| formula | space group | theory | result |
|---|---|---|---|
| NaCrAsO | Pmma, no. 51 | r2SCAN | 400–700 nm absorption cross section per volume of a sphere in water in the small-particle limit 11 μm²/μm³; 700–1350 nm absorption cross section per volume of a sphere in water in the small-particle limit 6.6 μm²/μm³ |
| Ba$_{3}$Pd$_{7}$Au$_{2}$ | R-3m, no. 166 | r2SCAN | average Bader volume per Ba atom 23.6 Å^3; average Bader volume per Pd atom 19.9 Å^3; average Bader volume per Au atom 20.8 Å^3 |
| C$_{12}$H$_{20}$N$_{6}$O$_{2}$ | P-1, no. 2 | r²SCAN+rVV10 | E$_{hull}$ 142 meV per atom; cohesive energy 4.56 eV per atom; ρ$_{calc}$ 1.44 g/cm^3 |
| CaScNi2Al4 | Amm2 | r2SCAN | E$_{form}$ -0.56 eV per atom |
| ScMg3Zr2 | C2/m | r2SCAN | density of states at the Fermi level 0.90 per eV per atom |
| RbThBS4 | P21/m | r2SCAN | number of 3p electrons per sulfur atom in filled states 4.5; S 3p-band center vs. VBM (occupied states) -2.12 eV |
| CoNiRh$_{14}$ | Amm2, no. 38 | r2SCAN | average Bader volume per Co atom 10.3 Å^3; average Bader volume per Ni atom 10.7 Å^3; average Bader volume per Rh atom 13.9 Å^3 |
| MgMn$_{5}$Ti(PO$_{4}$)$_{6}$ | P1, no. 1 | r²SCAN+U | shear modulus 39.3 GPa; tensile modulus 104 GPa; Poisson ratio 0.33; ρ$_{calc}$ 3.33 g/cm^3; bulk modulus (K) 95.6 GPa; A^U 0.68 |
| Ti$_{3}$VNi$_{12}$ | P4/mmm, no. 123 | r2SCAN | bulk resistivity times mean free path along the axis where the product is largest 55.6 ×10⁻¹⁶ Ω m²; transport spin polarisation -14 % |
| Sr$_{2}$BeSi$_{2}$O$_{7}$ | P-42$_{1}$m, no. 113 | r2SCAN | Sr-site V$_{zz}$ 5.06 ×10²¹ V/m²; asymmetry parameter of the electric field gradient at Sr 0.97; size of the Sr NMR quadrupolar coupling C$_{Q}$ 37.3 MHz; highest Sr NQR frequency 5.72 MHz; Be-site V$_{zz}$ 0.24 ×10²¹ V/m²; asymmetry parameter of the electric field gradient at Be 0.00 |
| Fe$_{4}$Al$_{2}$C | I4$_{1}$/amd, no. 141 | r2SCAN | stiffness matrix element C$_{11}$ 319 GPa; stiffness matrix element C$_{12}$ 57.4 GPa; stiffness matrix element C$_{13}$ 114 GPa; stiffness matrix element C$_{33}$ 202 GPa; stiffness matrix element C$_{44}$ 97.7 GPa; stiffness matrix element C$_{66}$ 69.3 GPa |
| Y$_{3}$ScPd$_{2}$ | Immm, no. 71 | r2SCAN | E$_{form}$ -0.54 eV per atom |
| LaMnC | P-1 | r2SCAN | density of states at the Fermi level 0.28 per eV per atom |
| Li$_{2}$FeScO$_{4}$ | Imma, no. 74 | r²SCAN+U | conduction-band density-of-states effective mass 4.1 m_e; effective density of states at the conduction band edge at 300 K 2.1e+20 per cm³; CB1–CB2 separation within the CBM spin channel 0.13 eV; m$_{h}$* 1.8 m_e; m$_{h}$* (DOS) 5.0 m_e; valence-band effective DOS at 300 K 2.8e+20 per cm³ |
| Ca$_{2}$MnNbO$_{6}$ | P2$_{1}$/m, no. 11 | r²SCAN+U | stiffness matrix element C$_{44}$ 100 GPa; stiffness matrix element C$_{55}$ 73.3 GPa; stiffness matrix element C$_{66}$ 85.7 GPa; stiffness matrix element C$_{15}$ 27.1 GPa; stiffness matrix element C$_{25}$ -3.1 GPa; stiffness matrix element C$_{35}$ 26.8 GPa |
| monoclinic IrCl₆F₂ | No. 14 | r²SCAN+rVV10 | conduction-band effective mass 6.70 m_e |